DFT results

[DFT-PBEsol] orthorhombic AuCaIn(100) surface [#62], 10.9 Å thin film: WF = 2.80 eV
[DFT-r2SCAN] Y4ScCu5 [P4/mmm], (110) surface, 9.6 Å film: WF = 3.27 eV
[PBEsol+SOC] tetragonal AlCoY₂(110) surface [#123], 4.8 Å thin film: WF = 2.96 eV
[HSEsol] TiCu8 [I4/mmm], (110) surface, 10.9 Å film: WF = 4.39 eV
[HISS] hexagonal ordered Nb₂CSi₀.₅Ge₀.₅(112̄0) surface [#187], 4.8 Å thin film: WF = 4.14 eV
[DFT (LDA)] TeZr, (110)-oriented film, ca. 10 Å thick, outermost tellurium exchanged for selenium: WF = 3.99 eV
[HISS] cubic HfRuSb(110) surface [#216], 4.4 Å thin film: WF = 4.09 eV
[DFT-PBEsol] monoclinic CFe₂Sc₂Sn₂(010) surface [#12], 8.4 Å thin film: WF = 3.84 eV
[WC] Sr3CaZn2, (110) film, about 8 Å thick: WF = 1.41 eV
[DFT-PBEsol] orthorhombic Ga₂IrLa₅(010) surface [#55], 6.0 Å thin film: WF = 2.67 eV
[rev-vdW-DF2] SiY₃, (010)-oriented film, slab thickness of about 14 Å: WF = 3.05 eV
[r2SCAN+SOC] tetragonal CaLa₂Pt₂(100) surface [#127], 11.9 Å thin film: WF = 2.76 eV
[rev-vdW-DF2] Nb₃Pt₂Ti₄, (101̄0)-oriented film, thickness ≈ 8 Å, indices referred to the ordered cell, Ni substituted for the outermost Pt: WF = 3.94 eV
[mBEEF] Cr8Ru5 [R-3m], (10-11) surface, 11.8 Å film: WF = 4.42 eV
[DFT (LDA)] monoclinic CN₅Nb₄Ta₂(100) surface [#12], 5.6 Å thin film: WF = 3.55 eV
[DFT-PBEsol] ZrCoSi [P4/nmm], (100) surface, 13.0 Å film: WF = 3.98 eV
[DFT-HSE06] hexagonal ordered Hf₀.₅Zr₀.₅B₂(112̄0) surface [#191], 6.3 Å thin film: WF = 4.17 eV
[DFT-r2SCAN] Ti3Ga [Pm-3m], (111) surface, 13.7 Å film: WF = 4.30 eV
[DFT-HSE06] hexagonal GeNi₂Y(101̄0) surface [#194], 3.5 Å thin film: WF = 3.33 eV
[DFT-PBEsol] orthorhombic Nb₂Ru₅Ta(100) surface [#55], 13.5 Å thin film: WF = 4.27 eV
[DFT-HSE06] ScInAl2N4 [C2/m], (010) surface, 4.6 Å film (remark: doubtful: the run may have ended in a false, metastable or unconverged electronic or spin state): WF = 4.32 eV
[DFT-r2SCAN] Ca2Zn3 [P4/mbm], (100) surface, 14.1 Å film: WF = 2.64 eV
[optPBE-vdW] cubic CoMn₂Sn(110) surface [#216], 6.3 Å thin film: WF = 4.56 eV
[r2SCAN+D3(BJ)] trigonal Mo₂Zn(101̄0) surface [#164], 19.1 Å thin film: WF = 3.91 eV
[rev-vdW-DF2] monoclinic Ge₂La₂Pd(010) surface [#12], 8.8 Å thin film: WF = 3.26 eV
[DFT-r2SCAN] orthorhombic Ce₂Ni₂Sn(001) surface [#71], 3.9 Å thin film: WF = 2.30 eV
[DFT-PBEsol] tetragonal BBe₄(100) surface [#129], 8.3 Å thin film: WF = 4.99 eV
[HISS+SOC] tetragonal AuMg₂Rh(110) surface [#123], 9.1 Å thin film: WF = 4.36 eV
[DFT-HSE06] hexagonal ordered W₀.₅Mo₀.₅Ge(112̄0) surface [#187], 9.5 Å thin film: WF = 4.49 eV
[DFT-r2SCAN] hexagonal Al₅Mn(101̄0) surface [#189], 4.0 Å thin film (remark: doubtful): WF = 4.12 eV
[DFT-HSE06] Ni₄Rh₃, (001)-oriented film, parent-cubic {100} orientation, thickness of about 12 Å, with replacement of the outermost rhodium by iridium (remark: doubtful): WF = 5.30 eV
[TM] monoclinic Au₆HfPd₂(001) surface [#12], 12.3 Å thin film: WF = 4.79 eV